Compound & Space group & Theory & Shortest interatomic distance [Å] \\
\hline
CoNiGeSi & P2$_1$ & DFT-PBE & 2.310 \\